First-principles data

We ran r2SCAN meta-GGA on the (0001) surface of MgNi2Cu3 (space group R-3m) (12.5 Å film) (remark: doubtful) and found that its density of states within about 0.2 eV of the Fermi energy is 0.714 states/eV per atom.
When the AlCo$_2$Zr$_2$(100) surface (space group #127) (t$_{film}$ = 10.3 Å) is calculated with DFT (PBEsol), the density of states within about 0.2 eV of the Fermi energy is 0.868 states/eV per atom.
We ran r2SCAN meta-GGA on the Au$_5$La$_4$Ca(101) surface (space group #123) (t$_{film}$ = 10.8 Å) and found that its density of states within about 0.2 eV of the Fermi energy is 0.799 states/eV per atom.
When the Pt$_2$GeBi(100) surface (space group #57) (t$_{film}$ = 7.8 Å) is calculated with HSE06 hybrid DFT, the density of states within about 0.2 eV of the Fermi energy is 0.467 states/eV per atom.
When the PdPt$_4$Fe$_5$(110) surface (space group #123) (t$_{film}$ = 3.8 Å) is calculated with HSE06 hybrid DFT (remark: doubtful: the cells may be in different spin or electronic states, so their differences needn't come from the stated change), the density of states within about 0.2 eV of the Fermi energy is 0.315 states/eV per atom, the spin polarization P close to the Fermi level is -36.60 % and the maximum spin magnetic moment on a single atom is 3.603 μB.
We ran DFT (PBEsol) on the GaNiMgSr(11-20) surface (space group #160) (t$_{film}$ = 8.5 Å) and found that its density of states within about 0.2 eV of the Fermi energy is 0.731 states/eV per atom.
When the IrLaGe(001) surface (space group #198) (t$_{film}$ = 12.9 Å) is calculated with r2SCAN meta-GGA, the density of states within about 0.2 eV of the Fermi energy is 0.522 states/eV per atom.
When the AgMgSr(100) surface (space group #129) (t$_{film}$ = 4.5 Å) is calculated with HSE06 hybrid DFT, the density of states within about 0.2 eV of the Fermi energy is 0.511 states/eV per atom.
We ran r2SCAN+SOC on AlLuSi (space group #63) and found that its density of states within about 0.2 eV of the Fermi energy is 0.263 states/eV per atom.
We ran DFT-LDA on the marcasite-type nickel diselenide(001) surface (space group #58) (t$_{film}$ = 5.4 Å) and found that its density of states within about 0.2 eV of the Fermi energy is 0.579 states/eV per atom.
We ran DFT (PBEsol) on Zn$_4$NiMg$_5$ (space group #123) and found that its density of states within about 0.2 eV of the Fermi energy is 0.337 states/eV per atom.
When the Ga$_2$Ni$_3$Mn(10-10) surface (space group #164) (t$_{film}$ = 14.0 Å) is calculated with r2SCAN meta-GGA, the density of states within about 0.2 eV of the Fermi energy is 0.509 states/eV per atom, the spin polarization P close to the Fermi level is -21.54 % and the maximum spin magnetic moment on a single atom is 3.827 μB.